At the r2SCAN ΔSCF on r2SCAN+rVV10 geometries level, a surface Zn atom (bonded to 3 O, and to Cl of the adsorbate; 1.4 Å below the adsorbate-free surface's top heavy atom) beside intact adsorbed MoO2Cl2 on hydroxylated wurtzite ZnO(0001), with 5.6 bridging OH per nm² (coverage 0.92 per nm²) (remark: its lab check passed, but had no case like this; the slab has an unscreened polarization field; partly dissociated, with a bond stretched by over 18%; a bond of the surface opens) shows a final-state component of the Zn 2p3/2 CLS (referenced to the substrate line) of 0.00 eV.